Simulation summary

MoO3 (space group Pc), at 300 K; r²SCAN; median free path (heat carriers) 9.8 nm; median speed (heat carriers) 2.9 km/s; median lifetime (heat carriers) 3.3 ps
SrCrVO5 (space group #15), at a temperature of 600 K; r2SCAN+U; median free path (heat carriers) 5.9 nm; median speed (heat carriers) 3.0 km/s; median lifetime (heat carriers) 1.9 ps
Ba2MnS3 (space group #62), at a temperature of 300 K; r2SCAN+rVV10; median free path (heat carriers) 42 nm; median speed (heat carriers) 2.2 km/s; median lifetime (heat carriers) 15 ps
CaRuO4 (space group I41/amd), at 300 K; r²SCAN; median free path (heat carriers) 11 nm; median speed (heat carriers) 2.6 km/s; median lifetime (heat carriers) 3.9 ps
Cs2La2CeS6 (space group C2/m), at 600 K; r2SCAN+rVV10; median free path (heat carriers) 5.4 nm; median speed (heat carriers) 2.0 km/s; median lifetime (heat carriers) 3.2 ps
Ce3ZnAlS7 (space group #173), at a temperature of 600 K; r²SCAN; median free path (heat carriers) 16 nm; median speed (heat carriers) 2.3 km/s; median lifetime (heat carriers) 5.4 ps
GeAsS (space group #52), at a temperature of 600 K; r2SCAN+rVV10; median free path (heat carriers) 33 nm; median speed (heat carriers) 2.1 km/s; median lifetime (heat carriers) 17 ps
Cu2Ga2TeSe3 (space group #5), at a temperature of 300 K; r²SCAN; median free path (heat carriers) 170 nm; median speed (heat carriers) 2.4 km/s; median lifetime (heat carriers) 66 ps
ZnCo(PO4)(OH) (space group #2), at a temperature of 300 K; r2SCAN+U; median free path (heat carriers) 28 nm; median speed (heat carriers) 2.7 km/s; median lifetime (heat carriers) 8.3 ps
Ba2LaAlS5 (space group #36), at a temperature of 600 K; r2SCAN+rVV10; median free path (heat carriers) 11 nm; median speed (heat carriers) 2.0 km/s; median lifetime (heat carriers) 5.1 ps
MoRu7 (space group #187), at a temperature of 300 K; r²SCAN; median free path (heat carriers) 37 nm; median speed (heat carriers) 2.7 km/s; median lifetime (heat carriers) 15 ps
TaNSe (space group #166), at a temperature of 600 K; r2SCAN+rVV10; median free path (heat carriers) 30 nm; median speed (heat carriers) 2.5 km/s; median lifetime (heat carriers) 10 ps